Calculated properties

When neutral H in an interstitial position (Hᵢ) in Ba1 Ca1 O8 Ru2 (space group R3̄, rhombohedral) (36-atom supercell, elemental reference states) is calculated with MACE-MPA-0 (machine-learned potential), the formation enthalpy is -1.20 eV.
We ran BEEF-vdW on neutral antisite vanadium on the Ta sublattice (site 1 of 2) in N5 Nb1 Ta2 V2 (space group P3m1, trigonal) (40-atom supercell, elemental reference states) (remark: doubtful: it includes the strain energy of another functional's geometry) and found that its formation enthalpy is -0.17 eV.
When a neutral Ca-on-Ba antisite in BaCaMnTe3 (space group Cmcm) (36-atom cell, from the pure elements) is calculated with HSE06 hybrid DFT (remark: not the ground state), the formation enthalpy is 1.08 eV.
We ran revTPSS on a neutral Mg-site vacancy (V_{Mg}) (next to 10 Mg and 2 Y) in Mg5 Y1 (space group R32, rhombohedral) (supercell of 24 atoms, under magnesium-rich conditions) (remark: doubtful: it includes the strain energy of another functional's geometry) and found that its formation enthalpy is 1.11 eV.
When a neutral Ru-on-Ir antisite (14-fold site) in RuIr2NiAl4 (space group P4mm) (32-atom cell, from the pure elements) is calculated with PET-OMat-S (machine-learned potential), the formation enthalpy is 0.21 eV.
When a neutral Ga-site vacancy (V_{Ga}) (site 1 of 2) in Ga1 In2 S1 Se2 (space group P3m1, trigonal) (36-atom supercell, elemental reference states) is calculated with rVV10, the formation enthalpy is 2.14 eV.
We ran DFT (PBEsol) on a neutral Ga-site vacancy (V_{Ga}) in Ga2 Mg5 Rh4 (space group P1̄, triclinic) (33-atom supercell, elemental reference states) and found that its formation enthalpy is 2.90 eV.
We ran BEEF-vdW on a neutral Ti-site vacancy (V_{Ti}) (14-fold site) in Ti3 W1 (space group Cmcm, orthorhombic) (supercell of 32 atoms, under tungsten-rich conditions) (remark: doubtful: it includes the strain energy of another functional's geometry) and found that its formation enthalpy is 2.02 eV.
When a neutral Co-on-Ti antisite (11-fold site) in Ti6CoS2 (space group P31m) (27-atom cell, from the pure elements) is calculated with DFT-LDA (remark: doubtful: it includes the strain energy of another functional's geometry), the formation enthalpy is 1.55 eV.
When a neutral Mg interstitial in MgAuF5 (space group P-1) (28-atom cell, from the pure elements) is calculated with optPBE-vdW (remark: doubtful: it includes the strain energy of another functional's geometry), the formation enthalpy is -5.41 eV.
We ran TM on a neutral Ce-site vacancy (V_{Ce}) in Ag1 Cd2 Ce1 (space group Fm3̄m, cubic) (32-atom supercell, elemental reference states) (remark: doubtful: it includes the strain energy of another functional's geometry) and found that its formation enthalpy is 0.62 eV.
When neutral O in an interstitial position (Oᵢ) in V2 W1 (space group I4/mmm, tetragonal) (supercell of 27 atoms, under vanadium-rich conditions) is calculated with DFT-LDA (remark: doubtful: it includes the strain energy of another functional's geometry), the formation enthalpy is -3.75 eV.
We ran HSE06 hybrid DFT on a neutral P vacancy (site 1 of 2) in In6N2P3As (space group Cm) (36-atom cell, from the pure elements) (remark: doubtful: it includes the strain energy of another functional's geometry) and found that its formation enthalpy is 1.84 eV.
When neutral antisite Nb on the Te sublattice (Nb_{Te}) in Nb3 Te2 (space group I4/mmm, tetragonal) (supercell of 25 atoms, under tellurium-rich conditions) is calculated with r²SCAN+rVV10 (remark: doubtful: it includes the strain energy of another functional's geometry), the formation enthalpy is 3.24 eV.
We ran AM05 on a neutral Zn-site vacancy (V_{Zn}) (site 1 of 3) in Mg1 Se2 Zn1 (space group Cm, monoclinic) (24-atom supercell, elemental reference states) (remark: doubtful: it includes the strain energy of another functional's geometry) and found that its formation enthalpy is 3.40 eV.
We ran DFT (PBEsol) on neutral antisite Ca on the Au sublattice (Ca_{Au}) in Au2 Ba1 Ca1 (space group Fm3̄m, cubic) (32-atom supercell, elemental reference states) and found that its formation enthalpy is 1.50 eV.
We ran r2SCAN meta-GGA on a neutral Ga vacancy (next to 4 Sb) in Ga3Al4P3Sb4 (space group Cm) (42-atom cell, from the pure elements) (remark: doubtful: it includes the strain energy of another functional's geometry) and found that its formation enthalpy is 2.39 eV.
When a neutral Zn-on-Au antisite (site 5 of 5) in Au12AgZn3 (space group P4/mmm) (32-atom cell, from the pure elements) is calculated with r2SCAN meta-GGA (remark: doubtful), the formation enthalpy is -0.17 eV.
We ran OFR2 on a neutral Ti-site vacancy (V_{Ti}) in N2 O1 Ti6 (space group P3̄1m, trigonal) (27-atom supercell, elemental reference states) (remark: doubtful: it includes the strain energy of another functional's geometry) and found that its formation enthalpy is 3.60 eV.
When a neutral P vacancy (site 2 of 4) in InGa6P4As3 (space group Cm) (42-atom cell, from the pure elements) is calculated with r2SCAN meta-GGA, the formation enthalpy is 3.84 eV.
When neutral C in an interstitial position (Cᵢ) in La1 Ru1 (space group P6₃/mmc, hexagonal) (32-atom supercell, elemental reference states) is calculated with r2SCAN meta-GGA (remark: doubtful), the formation enthalpy is 0.78 eV.
We ran PET-OMat-S (machine-learned potential) on neutral Kr in an interstitial position (Krᵢ) in As4 Cu1 Zr2 (space group P4̄m2, tetragonal) (28-atom supercell, elemental reference states) and found that its formation enthalpy is 5.25 eV.
When neutral antisite Sb on the Ga sublattice (Sb_{Ga}) (3-fold site) in B5 Ga2 P6 Sb1 (space group R3m, rhombohedral) (42-atom supercell, elemental reference states) is calculated with PET-MAD-S 1.6+D3(BJ) (machine-learned potential), the formation enthalpy is 2.82 eV.
We ran rVV10 on a neutral Zn interstitial in ZnTe (space group P-3m1) (36-atom cell, Zn-rich) (remark: doubtful) and found that its formation enthalpy is 1.12 eV.